Simulation summary

With r²SCAN, we obtain for LuCo [I41/amd] an incompressibility of 86 GPa.
With r²SCAN, we obtain for Cs2TlGeTe4 [C2] an incompressibility of 13 GPa.
Calculations on ReSeS [P-1] with r2SCAN+rVV10 yield an incompressibility of 57 GPa.
Calculations on Sr9Ni2Pd19 [R-3m] with r²SCAN yield an incompressibility of 94 GPa.
With r2SCAN+D4, we obtain for Ge3Sb4 [P-43m] an incompressibility of 42 GPa.
With r2SCAN+rVV10, we obtain for LaPdCu2 [Pnma] an incompressibility of 97 GPa.
Calculations on Li6MnO4 [Pnma] with r2SCAN+U yield an incompressibility of 89 GPa.
With r²SCAN, we obtain for Zr2B2N [R-3m] an incompressibility of 250 GPa.
Calculations on FeGe4As [P3m1] with r²SCAN yield an incompressibility of 68 GPa.
With r²SCAN, we obtain for Fe2Rh [P-3m1] an incompressibility of 209 GPa.
With r2SCAN+U, we obtain for Mg4VO5 [C2/c] an incompressibility of 170 GPa.
Calculations on CaMn2Fe14O24 [Cm] with r2SCAN+U yield an incompressibility of 152 GPa.
With r²SCAN, we obtain for Co6Ni4Pd3Cu11 [P2/m] an incompressibility of 185 GPa.
Calculations on BiAl(BO3)2 [C2] with r²SCAN yield an incompressibility of 29 GPa.
Calculations on Mg2ZrSe4 [Cmmm] with r2SCAN+rVV10 yield an incompressibility of 51 GPa.
Calculations on LiCrBO3(OH) [Cc] with r2SCAN+U yield an incompressibility of 183 GPa.
Calculations on Y2MgMoO6 [P21/c] with r²SCAN yield an incompressibility of 173 GPa.
With r2SCAN+U, we obtain for MnTiIrO6 [P42nm] an incompressibility of 243 GPa.
Calculations on Pd4SnH2 [C2] with r²SCAN yield an incompressibility of 151 GPa.
Calculations on Ca2MgI6 [P-31m] with r²SCAN yield an incompressibility of 26 GPa.
Calculations on K2SnI6 [I4/m] with r2SCAN+rVV10 yield an incompressibility of 15 GPa.
Calculations on GeO2 [I41/amd] with r²SCAN yield an incompressibility of 200 GPa. In the lab, GeO2 (rutile structure, P42/mnm) shows a bulk modulus of 257.6 GPa (298 K, adiabatic).
With r²SCAN, we obtain for ScMnB4 [Pbam] an incompressibility of 219 GPa.
Calculations on Hg2InSbTe2 [P3m1] with r2SCAN+rVV10 yield an incompressibility of 39 GPa.
With r²SCAN, we obtain for MgScAlSiN4 [Pc] an incompressibility of 178 GPa.
With r²SCAN, we obtain for CrRu2Rh2 [R-3m] an incompressibility of 253 GPa.
Calculations on Ca2BN2H [Pnma] with r²SCAN yield an incompressibility of 72 GPa.
With r²SCAN, we obtain for KCN [C2/m] an incompressibility of 26 GPa. When KCN (NaCl type, Fm-3m) is measured, the bulk modulus is 14.3 GPa.
Calculations on gamma-MoC [P-6m2] with r²SCAN yield an incompressibility of 364 GPa.
With r²SCAN, we obtain for Ta9B19N25 [P3] an incompressibility of 325 GPa.
With r²SCAN, we obtain for BiRuO4 [P21] an incompressibility of 130 GPa.
With r²SCAN, we obtain for LuVO3 perovskite an incompressibility of 205 GPa.